Relaxed structures from a DFT study of interstitial O near the interface of SiO2 on Si3N4

They can include metastable forms and reference structures, such as a clean host or a free molecule. Learned potentials proposed many of the starting structures, and made any amorphous part.

A periodic cell (H11N81O76Si97, charge +2), relaxed in HSE06:
265
Lattice="11.3 0 0 0 11.3 0 0.0291 0.0511 25.4063" pbc="T T T"
O 1.666 6.36 0.127
Si 1.067 7.919 0.135
O 6.287 10.104 0.124
Si 6.854 8.586 0.228
O 8.943 5.949 0.313
Si 3.218 9.747 0.322
O 10.451 10.565 0.279
N 10.712 7.867 0.468
Si 9.642 2.312 0.623
O 11.169 2.873 0.816
O 4.976 5.868 0.824
N 4.114 8.306 0.808
Si 1.176 1.859 0.94
N 1.675 9.341 0.954
Si 3.612 3.621 1.106
Si 6.152 4.778 1.097
N 3.822 11.138 1.106
N 8.342 3.17 1.287
Si 5.55 10.895 1.285
O 2.632 2.37 1.389
Si 9.948 6.622 1.372
N 6.313 1.017 1.639
Si 1.451 5.693 1.557
N 9.269 0.946 1.743
N 5.155 3.468 1.74
N 6.593 7.933 1.809
Si 10.536 11.165 1.806
N 11.112 5.409 1.897
Si 7.8 1.654 2.04
N 2.722 4.742 2.055
N 0.687 0.808 2.178
N 7.117 5.288 2.441
N 1.442 7.19 2.392
Si 5.007 8.4 2.363
Si 1.23 9.611 2.595
Si 5.575 2.14 2.756
Si 8.066 3.922 2.823
N 5.231 10.032 2.797
N 9.147 7.108 2.877
N 10.864 9.896 2.868
Si 3.826 11.047 2.904
Si 7.38 6.929 2.954
H 10.239 9.104 2.965
N 7.131 2.553 3.405
Si 10.991 4.61 3.444
N 1.348 7.929 3.356
H 3.692 6.792 3.488
N 4.347 1.279 3.642
N 0.913 3.427 3.634
N 2.434 10.296 3.564
Si 2.43 4.238 3.698
N 4.363 7.518 3.696
Si 0.717 1.696 3.805
N 9.517 3.859 3.76
H 9.745 1.918 4.116
N 10.48 1.305 4.432
N 2.456 5.707 4.549
Si 9.646 6.728 4.516
N 11.182 6.031 4.561
N 6.82 7.399 4.568
N 1.967 1.195 4.903
N 3.45 3.56 4.89
Si 1.347 6.889 4.888
Si 3.54 1.898 5.096
N 8.436 5.569 5.082
H 7.462 2.454 5.205
Si 5.241 7.245 5.166
Si 1.921 10.777 5.17
Si 9.039 4.047 5.481
N 0.345 10.431 5.665
Si 10.291 0.325 5.772
N 9.277 7.781 5.825
Si 3.306 5.013 5.87
Si 7.785 6.862 5.91
N 8.094 2.72 5.965
N 4.856 5.691 5.99
N 1.884 7.667 6.292
N 3.082 10.14 6.268
N 8.934 10.685 6.257
H 5.558 10.697 6.383
H 10.785 5.127 6.46
N 5.074 8.295 6.564
N 4.179 1.558 6.662
N 10.147 4.381 6.692
Si 3.381 8.53 6.862
Si 9.303 9.09 6.884
Si 4.301 11.151 6.968
N 10.734 0.861 7.308
N 2.282 5.153 7.294
Si 5.785 5.275 7.413
N 6.999 6.554 7.372
Si 0.345 10.645 7.387
Si 7.479 2.494 7.553
N 6.069 3.549 7.617
N 7.707 9.162 7.714
Si 7.991 10.902 7.739
Si 1.879 6.763 7.808
N 6.802 0.874 7.902
Si 6.348 8.136 7.861
N 10.764 9.275 7.934
N 1.632 0.214 8.128
Si 4.689 2.556 8.083
N 0.589 3.167 8.248
Si 10.256 3.807 8.269
Si 0.537 1.503 8.409
N 3.209 7.67 8.369
N 8.937 2.719 8.503
Si 1.972 4.06 8.595
N 4.224 10.854 8.686
N 4.919 5.531 8.844
N 3.274 3.085 8.864
N 0.594 6.943 8.941
Si 5.675 0.374 9.235
N 8.887 11.162 9.174
Si 0.242 8.601 9.297
Si 2.593 10.975 9.425
Si 4.35 7 9.476
N 5.658 8.136 9.47
Si 9.414 1.459 9.58
N 10.238 4.854 9.616
H 5.298 4.95 9.583
N 5.105 1.866 9.693
N 1.692 9.55 9.849
N 11.096 1.273 9.962
N 1.751 4.857 10.121
H 9.409 4.807 10.188
Si 0.268 5.738 10.213
N 6.479 10.644 10.286
Si 3.57 2.297 10.407
N 2.413 0.995 10.651
Si 8.064 11.174 10.671
N 10.914 8.671 10.887
Si 5.894 9.135 10.852
N 8.444 1.573 10.967
H 8.815 7.02 11.031
N 3.909 6.479 11.056
Si 2.951 5.019 11.342
Si 0.652 0.857 11.37
Si 1.185 9.206 11.457
N 3.677 3.469 11.702
N 11.19 6.248 11.841
Si 9.981 7.524 11.769
O 7.08 8.738 11.916
N 4.497 9.159 11.915
N 8.723 10.758 12.223
Si 3.785 7.631 12.334
N 0.96 10.674 12.262
N 2.056 8.011 12.388
Si 9.087 1.173 12.481
N 10.792 1.591 12.588
O 2.244 5.407 12.763
Si 1.174 6.613 12.933
O 5.59 4.724 12.99
Si 7.463 9.933 12.996
N 6.108 11.052 13.023
Si 4.514 3.514 13.263
N 9.604 8.135 13.322
Si 4.631 10.237 13.311
H 10.186 8.935 13.545
O 3.276 11.108 13.503
O 8.04 1.651 13.647
O 5.395 2.217 13.582
N 4.648 7.054 13.786
Si 1.715 10.744 13.787
Si 6.517 1.143 13.939
Si 5.98 5.944 13.975
O 7.435 6.72 13.963
Si 0.099 1.874 14.14
O 1.122 3.11 14.241
O 0.866 6.883 14.513
Si 8.406 7.926 14.528
O 0.948 0.577 14.608
O 3.57 3.694 14.611
N 7.584 9.437 14.64
O 1.512 9.431 14.675
N 4.864 9.556 14.9
O 10.213 2.093 15.197
Si 4.52 7.937 15.268
Si 2.216 3.295 15.431
O 6.108 5.16 15.407
O 6.419 0.535 15.455
Si 1.538 8.03 15.461
Si 6.31 10.198 15.61
O 3.054 7.663 15.864
O 9.116 7.781 15.972
O 2.36 1.886 16.279
O 5.627 7.426 16.371
O 1.562 4.405 16.47
Si 10.202 2.001 16.799
O 10.513 5.815 16.823
Si 6.317 6 16.766
O 0.812 8.237 16.885
O 8.692 1.67 17.204
Si 9.3 6.796 17.229
O 6.199 9.975 17.226
O 0.019 0.954 17.303
O 7.834 6.093 17.325
Si 1.625 0.895 17.384
Si 0.222 4.687 17.374
O 10.611 3.38 17.492
O 1.92 10.579 17.514
O 5.509 5.235 17.916
Si 1.163 9.255 18.102
O 4.64 2.813 18.275
Si 7.93 1.829 18.602
Si 5.831 10.778 18.579
O 4.367 0.167 18.673
O 6.805 0.725 18.729
O 2.23 1.566 18.746
O 9.644 7.493 18.669
O 11.03 9.705 18.713
O 7.204 3.278 18.766
Si 5.717 3.911 18.784
O 0.575 5.098 18.893
Si 3.816 1.639 19.028
O 2.001 8.399 19.247
Si 9.939 8.838 19.535
O 9.015 1.489 19.743
O 8.515 9.545 19.797
O 5.983 9.845 19.904
O 5.399 4.452 20.296
O 3.663 6.504 20.341
Si 0.658 4.971 20.482
Si 2.355 7.488 20.544
O 3.958 2.133 20.585
O 1.829 3.851 20.724
Si 7.303 9.821 20.842
O 1.182 6.431 20.984
O 10.599 8.753 21.031
Si 4.706 5.601 21.149
Si 8.899 0.962 21.264
O 10.604 4.481 21.269
Si 3.019 3.082 21.436
O 7.604 11.289 21.51
O 10.177 0.056 21.651
O 2.772 8.434 21.798
O 5.714 6.447 22.023
O 7.151 8.669 21.981
O 8.862 2.385 22.06
Si 10.794 9.945 22.134
O 3.809 4.489 22.232
Si 9.963 3.514 22.44
O 1.059 10.276 22.417
O 2.542 2.164 22.642
Si 6.749 7.376 22.87
O 11.197 2.622 22.968
Si 2.133 9.243 23.04
O 8.03 6.451 23.225
O 10.079 9.388 23.469
Si 1.342 2.645 23.6
O 9.313 4.329 23.684
O 1.685 4.276 23.79
Si 3.199 4.866 23.823
O 3.727 6.377 24.004
O 1.285 8.23 23.96
O 3.216 9.881 24.083
Si 8.29 5.357 24.402
N 6.068 7.738 24.4
H 9.467 1.893 24.665
O 1.415 1.557 24.788
O 3.857 3.906 24.922
O 6.893 4.752 25.005
Si 9.944 9.221 25.056
Si 4.68 7.095 25.164
O 8.428 8.827 25.348

A periodic cell (H11N81O76Si97, charge +2), relaxed in HSE06:
265
Lattice="11.3 0 0 0 11.3 0 0.0291 0.0511 25.4063" pbc="T T T"
O 1.685 6.096 0.103
O 6.337 10.095 0.148
Si 6.862 8.56 0.223
O 8.967 5.898 0.299
Si 1.133 7.981 0.292
Si 3.23 9.802 0.301
O 10.378 10.505 0.288
N 10.765 7.813 0.492
Si 9.656 2.299 0.661
O 4.942 5.882 0.798
N 4.059 8.316 0.814
N 1.658 9.503 0.927
Si 1.183 1.801 0.971
O 11.18 2.819 0.954
Si 6.109 4.785 1.074
N 3.859 11.159 1.117
Si 3.535 3.586 1.199
N 8.358 3.165 1.307
Si 5.58 10.888 1.297
Si 9.936 6.587 1.371
O 2.604 2.307 1.538
Si 1.429 5.598 1.628
N 6.32 1.017 1.655
N 5.125 3.448 1.694
N 9.25 0.93 1.764
N 6.557 7.917 1.799
Si 10.467 11.111 1.807
N 11.097 5.37 1.922
Si 7.797 1.663 2.061
N 0.691 0.678 2.183
N 2.7 4.706 2.18
N 1.506 7.264 2.163
N 7.077 5.284 2.429
Si 4.982 8.401 2.36
Si 1.229 9.81 2.559
Si 5.567 2.146 2.75
Si 8.043 3.933 2.822
N 5.246 10.026 2.808
Si 7.351 6.922 2.942
N 9.12 7.098 2.855
N 10.843 9.869 2.887
Si 3.858 11.057 2.924
H 10.279 9.033 2.968
N 1.402 7.961 3.165
N 7.109 2.575 3.41
Si 10.958 4.602 3.478
H 3.713 6.754 3.471
N 2.471 10.298 3.594
N 4.36 1.291 3.666
N 0.867 3.411 3.703
N 4.334 7.52 3.694
Si 0.701 1.677 3.839
N 9.484 3.865 3.781
Si 2.382 4.208 3.793
H 9.748 1.961 4.151
N 10.454 1.293 4.424
N 11.178 6.091 4.516
Si 9.627 6.76 4.498
N 2.429 5.711 4.566
N 6.802 7.406 4.554
Si 1.352 6.939 4.811
N 1.969 1.198 4.911
N 3.424 3.563 4.958
Si 3.545 1.9 5.124
N 8.429 5.598 5.075
H 7.448 2.471 5.214
Si 5.228 7.256 5.161
Si 1.928 10.782 5.189
Si 9.01 4.075 5.497
N 0.343 10.445 5.663
Si 10.277 0.33 5.778
N 9.261 7.812 5.808
Si 3.291 5.043 5.898
Si 7.771 6.889 5.902
N 8.079 2.741 5.973
N 4.846 5.706 5.985
N 1.88 7.702 6.235
N 3.087 10.162 6.283
N 8.919 10.701 6.262
H 5.564 10.699 6.403
H 10.697 5.227 6.508
N 5.069 8.309 6.551
N 4.186 1.562 6.679
N 10.114 4.429 6.706
Si 3.377 8.548 6.843
Si 9.292 9.109 6.885
Si 4.31 11.16 6.989
N 10.729 0.877 7.303
N 2.26 5.184 7.299
Si 5.778 5.291 7.411
N 6.991 6.572 7.365
Si 0.34 10.664 7.389
Si 7.469 2.509 7.565
N 6.06 3.567 7.622
N 7.698 9.175 7.717
Si 1.846 6.797 7.775
Si 7.981 10.917 7.752
N 6.794 0.892 7.912
Si 6.337 8.152 7.861
N 10.757 9.293 7.927
N 1.626 0.234 8.127
Si 4.681 2.576 8.093
N 0.576 3.186 8.236
Si 10.244 3.826 8.275
N 3.184 7.691 8.339
Si 0.528 1.522 8.411
N 8.932 2.73 8.505
Si 1.956 4.083 8.598
N 4.219 10.869 8.701
N 4.899 5.555 8.828
N 3.259 3.105 8.859
N 0.574 6.963 8.921
Si 5.667 0.395 9.249
N 8.884 11.177 9.179
Si 0.233 8.621 9.294
Si 2.584 10.992 9.429
Si 4.322 7.022 9.461
N 5.635 8.156 9.459
Si 9.408 1.474 9.59
N 10.224 4.876 9.616
H 5.269 4.979 9.576
N 5.093 1.888 9.698
N 1.685 9.564 9.841
N 11.09 1.292 9.962
N 1.733 4.874 10.119
H 9.402 4.821 10.198
Si 0.256 5.76 10.21
N 6.476 10.658 10.282
Si 3.554 2.316 10.409
N 2.402 1.012 10.648
Si 8.059 11.186 10.679
Si 5.882 9.151 10.85
N 10.907 8.69 10.879
N 8.437 1.586 10.974
N 3.885 6.498 11.035
H 8.808 7.042 11.025
Si 2.936 5.034 11.341
Si 0.643 0.871 11.376
Si 1.18 9.219 11.453
N 3.661 3.486 11.697
N 11.181 6.269 11.834
Si 9.973 7.546 11.764
O 7.073 8.753 11.905
N 4.485 9.174 11.903
N 8.717 10.769 12.225
Si 3.777 7.644 12.322
N 0.96 10.684 12.258
N 2.048 8.023 12.38
Si 9.082 1.183 12.491
N 10.787 1.602 12.588
O 2.232 5.423 12.759
O 5.587 4.739 12.936
Si 1.164 6.629 12.933
Si 7.457 9.94 12.998
N 6.102 11.06 13.018
Si 4.518 3.53 13.254
N 9.605 8.164 13.311
Si 4.626 10.243 13.312
H 10.188 8.962 13.537
O 3.272 11.116 13.501
O 5.399 2.231 13.564
O 8.035 1.655 13.657
N 4.653 7.058 13.754
Si 1.712 10.745 13.79
Si 6.508 1.149 13.942
Si 5.997 5.955 13.922
O 7.445 6.744 13.901
Si 0.105 1.879 14.14
O 1.155 3.093 14.22
O 0.856 6.895 14.509
Si 8.408 7.933 14.515
O 0.931 0.568 14.605
O 3.582 3.713 14.604
N 7.58 9.441 14.64
O 1.519 9.428 14.674
N 4.862 9.548 14.889
O 10.227 2.116 15.197
Si 4.528 7.924 15.248
O 6.161 5.151 15.33
Si 2.236 3.278 15.428
O 6.401 0.533 15.453
Si 1.543 8.029 15.465
Si 6.301 10.195 15.615
O 3.061 7.643 15.839
O 9.125 7.758 15.948
O 2.403 1.858 16.248
O 5.643 7.396 16.329
O 1.551 4.362 16.471
Si 6.335 5.963 16.713
Si 10.226 1.974 16.799
O 10.523 5.789 16.808
O 0.835 8.23 16.895
O 8.736 1.564 17.196
Si 9.308 6.77 17.208
O 6.18 9.96 17.223
O 0.069 0.947 17.276
O 7.841 6.071 17.296
Si 1.673 0.882 17.377
Si 0.216 4.656 17.384
O 10.588 3.357 17.509
O 1.949 10.561 17.519
O 5.512 5.145 17.797
Si 1.191 9.242 18.12
O 4.692 2.777 18.309
Si 7.969 1.769 18.588
O 9.651 7.477 18.641
Si 5.831 10.753 18.593
O 4.378 0.15 18.712
O 6.835 0.676 18.738
O 2.263 1.565 18.728
O 7.27 3.23 18.69
O 11.051 9.687 18.725
Si 5.788 3.888 18.751
O 0.567 5.078 18.896
Si 3.838 1.633 19.072
O 2.02 8.389 19.267
Si 9.952 8.808 19.522
O 9.05 1.428 19.741
O 8.532 9.519 19.794
O 5.996 9.799 19.902
O 5.603 4.541 20.218
O 3.738 6.517 20.264
Si 0.685 4.916 20.486
Si 2.411 7.432 20.529
O 3.956 2.121 20.614
O 1.787 3.751 20.718
Si 7.316 9.788 20.835
O 1.237 6.376 20.977
O 10.601 8.694 21.025
Si 4.732 5.551 21.111
Si 8.917 0.912 21.263
O 10.604 4.461 21.274
Si 3.088 3.165 21.465
O 7.614 11.254 21.508
O 10.178 11.285 21.691
O 2.782 8.361 21.827
O 3.871 4.493 22.04
O 5.692 6.46 22.018
O 7.183 8.652 21.992
O 8.87 2.337 22.052
Si 10.792 9.865 22.14
Si 9.97 3.473 22.422
O 1.047 10.159 22.494
O 2.604 2.264 22.705
Si 6.735 7.351 22.846
O 11.189 2.556 22.96
Si 2.174 9.166 23.074
O 8.016 6.432 23.241
O 10.097 9.266 23.478
Si 1.344 2.706 23.566
O 9.299 4.281 23.674
O 1.461 4.389 23.672
O 3.651 6.471 24.021
O 1.445 8.132 24.109
O 3.25 9.901 24.069
Si 2.634 5.258 24.345
Si 8.285 5.318 24.385
N 6.062 7.749 24.391
H 9.539 1.891 24.695
O 1.439 1.655 24.808
O 6.886 4.733 25.015
O 3.445 4.069 25.072
Si 4.671 7.129 25.141
Si 9.95 9.139 25.057
O 8.452 8.715 25.393

A periodic cell (H11N81O76Si97, charge +1, net moment 1 μB), relaxed in HSE06:
265
Lattice="11.3 0 0 0 11.3 0 0.0291 0.0511 25.4063" pbc="T T T"
O 1.597 5.887 0.008
O 6.326 10.103 0.147
Si 6.849 8.567 0.226
O 8.98 5.921 0.307
Si 3.222 9.825 0.328
O 10.401 10.521 0.314
Si 1.125 8.043 0.404
N 10.752 7.845 0.533
Si 9.651 2.301 0.642
O 11.177 2.859 0.824
O 4.945 5.886 0.806
N 4.075 8.342 0.801
Si 1.182 1.844 0.953
N 1.655 9.574 0.982
Si 6.112 4.791 1.083
N 3.871 11.182 1.123
Si 3.546 3.583 1.189
N 8.359 3.166 1.307
Si 5.582 10.893 1.308
Si 9.953 6.588 1.402
O 2.621 2.302 1.515
Si 1.411 5.59 1.575
N 6.336 1.014 1.671
N 5.135 3.451 1.701
N 9.272 0.938 1.768
N 6.558 7.926 1.803
Si 10.532 11.146 1.834
N 11.079 5.354 1.939
N 1.612 7.231 2.009
Si 7.815 1.661 2.07
N 0.66 0.816 2.202
N 2.688 4.689 2.15
N 7.083 5.29 2.434
Si 4.978 8.408 2.355
Si 1.26 9.635 2.651
Si 5.576 2.149 2.754
Si 8.05 3.936 2.821
N 5.234 10.031 2.815
Si 7.355 6.93 2.945
N 9.118 7.101 2.879
N 10.883 9.904 2.923
Si 3.843 11.071 2.922
H 10.283 9.094 3.009
N 1.412 7.91 3.135
N 7.118 2.578 3.417
Si 10.959 4.614 3.484
H 3.667 6.801 3.466
N 2.454 10.342 3.608
N 4.362 1.299 3.671
N 0.868 3.43 3.708
N 4.345 7.516 3.684
Si 0.696 1.702 3.816
N 9.48 3.87 3.789
Si 2.387 4.219 3.762
H 9.739 1.965 4.145
N 10.455 1.321 4.444
N 2.431 5.716 4.542
Si 9.633 6.753 4.517
N 11.171 6.07 4.553
N 6.802 7.41 4.558
Si 1.353 6.964 4.706
N 1.956 1.233 4.927
N 3.432 3.577 4.94
Si 3.537 1.918 5.116
N 8.426 5.598 5.104
Si 5.223 7.259 5.147
H 7.434 2.483 5.22
Si 1.918 10.822 5.19
Si 9.01 4.07 5.494
N 0.338 10.473 5.681
Si 10.275 0.355 5.785
N 9.252 7.821 5.819
Si 3.278 5.053 5.87
Si 7.766 6.895 5.907
N 8.066 2.746 5.982
N 4.835 5.718 5.985
N 1.88 7.707 6.177
N 3.072 10.186 6.29
N 8.916 10.719 6.269
H 10.799 5.116 6.432
H 5.555 10.711 6.421
N 5.058 8.323 6.535
N 4.18 1.579 6.682
N 10.144 4.391 6.685
Si 3.358 8.559 6.802
Si 9.282 9.121 6.883
Si 4.295 11.177 6.992
N 10.714 0.893 7.325
N 2.248 5.191 7.283
Si 5.762 5.309 7.405
N 6.975 6.59 7.37
Si 0.33 10.681 7.397
Si 7.46 2.528 7.57
N 6.053 3.587 7.634
Si 1.827 6.812 7.72
N 7.684 9.194 7.719
Si 7.973 10.932 7.748
Si 6.316 8.172 7.843
N 6.788 0.908 7.922
N 10.748 9.309 7.934
N 1.617 0.248 8.142
Si 4.674 2.591 8.089
N 0.574 3.198 8.258
Si 10.242 3.836 8.266
N 3.159 7.708 8.307
Si 0.523 1.537 8.42
N 8.921 2.752 8.518
Si 1.956 4.103 8.588
N 4.212 10.89 8.709
N 4.877 5.574 8.822
N 3.254 3.12 8.862
N 0.573 6.975 8.903
Si 5.659 0.413 9.25
N 8.874 11.19 9.182
Si 0.236 8.627 9.285
Si 4.292 7.046 9.436
N 5.608 8.179 9.447
Si 2.582 11.004 9.432
Si 9.402 1.487 9.587
N 10.218 4.898 9.604
H 5.257 5.011 9.573
N 5.087 1.905 9.703
N 1.688 9.572 9.846
N 11.082 1.303 9.974
N 1.73 4.889 10.116
H 9.403 4.828 10.194
Si 0.256 5.777 10.191
N 6.464 10.675 10.29
Si 3.547 2.33 10.406
N 2.398 1.023 10.66
Si 8.05 11.2 10.676
Si 5.868 9.163 10.838
N 10.907 8.696 10.873
N 8.433 1.596 10.978
N 3.871 6.518 11.023
H 8.805 7.051 11.021
Si 2.931 5.049 11.332
Si 0.641 0.879 11.378
Si 1.176 9.228 11.451
N 3.652 3.499 11.698
N 11.181 6.277 11.826
Si 9.974 7.552 11.754
O 7.059 8.759 11.897
N 4.478 9.185 11.905
N 8.709 10.775 12.223
Si 3.77 7.654 12.314
N 0.951 10.689 12.264
N 2.043 8.037 12.389
Si 9.076 1.188 12.49
N 10.78 1.605 12.597
O 2.232 5.436 12.757
O 5.584 4.742 12.93
Si 1.159 6.638 12.931
Si 7.448 9.944 12.989
N 6.095 11.065 13.024
Si 4.51 3.537 13.249
N 9.608 8.17 13.304
Si 4.619 10.247 13.314
H 10.182 8.977 13.52
O 3.262 11.112 13.517
O 5.394 2.239 13.568
O 8.03 1.659 13.66
N 4.656 7.064 13.745
Si 1.7 10.741 13.795
Si 6.503 1.154 13.944
Si 6 5.962 13.91
O 7.449 6.748 13.89
Si 0.099 1.877 14.146
O 1.151 3.089 14.229
O 0.852 6.896 14.511
Si 8.414 7.936 14.507
O 0.921 0.565 14.613
O 3.577 3.714 14.606
N 7.582 9.442 14.632
O 1.501 9.431 14.69
N 4.864 9.55 14.892
O 10.225 2.114 15.209
Si 4.53 7.924 15.241
O 6.17 5.155 15.316
Si 2.235 3.269 15.433
O 6.4 0.536 15.455
Si 1.54 8.026 15.472
Si 6.306 10.196 15.61
O 3.063 7.642 15.828
O 9.131 7.752 15.94
O 2.407 1.844 16.246
O 5.642 7.393 16.324
O 1.549 4.347 16.484
Si 6.339 5.961 16.702
Si 10.232 1.963 16.81
O 10.523 5.778 16.811
O 0.852 8.211 16.915
O 8.746 1.54 17.208
Si 9.312 6.767 17.206
O 6.207 9.952 17.218
O 0.078 0.938 17.282
O 7.843 6.072 17.289
Si 1.682 0.866 17.38
Si 0.214 4.647 17.399
O 10.585 3.347 17.52
O 1.951 10.544 17.535
O 5.517 5.133 17.778
Si 1.204 9.221 18.148
O 4.708 2.766 18.277
Si 7.978 1.758 18.6
O 9.652 7.471 18.639
Si 5.846 10.741 18.588
O 4.39 0.135 18.676
O 6.84 0.67 18.746
O 2.282 1.553 18.722
O 7.281 3.222 18.679
Si 5.797 3.879 18.737
O 11.062 9.666 18.746
O 0.556 5.071 18.909
Si 3.862 1.621 19.049
O 2.03 8.374 19.301
Si 9.952 8.793 19.539
O 9.053 1.419 19.755
O 8.53 9.505 19.792
O 5.999 9.79 19.898
O 5.619 4.541 20.196
O 3.74 6.498 20.299
Si 0.703 4.885 20.499
O 4.003 2.104 20.584
Si 2.414 7.412 20.573
O 1.828 3.732 20.674
Si 7.316 9.771 20.842
O 1.238 6.35 20.992
O 10.584 8.671 21.045
Si 4.745 5.519 21.125
Si 8.924 0.897 21.279
O 10.631 4.417 21.289
Si 3.104 3.118 21.448
O 7.617 11.237 21.511
O 10.183 11.261 21.691
O 2.765 8.325 21.882
O 3.909 4.427 22.03
O 5.709 6.425 22.028
O 7.176 8.628 21.985
O 8.874 2.321 22.067
Si 10.784 9.84 22.169
Si 9.985 3.447 22.452
O 1.038 10.112 22.523
O 2.586 2.147 22.619
Si 6.737 7.332 22.863
O 11.189 2.505 22.976
Si 2.168 9.139 23.138
O 8.03 6.427 23.249
Si 1.372 2.633 23.533
O 1.553 4.297 23.546
O 10.086 9.267 23.507
O 9.311 4.278 23.684
O 3.645 6.432 24.033
O 3.237 9.926 24.09
O 1.481 8.124 24.218
Si 2.641 5.187 24.336
Si 8.303 5.323 24.407
N 6.053 7.744 24.391
H 9.466 1.869 24.692
O 1.485 1.622 24.8
O 3.497 4.013 25.042
O 6.898 4.744 25.024
Si 4.652 7.124 25.144
Si 9.945 9.158 25.096
O 8.436 8.743 25.387
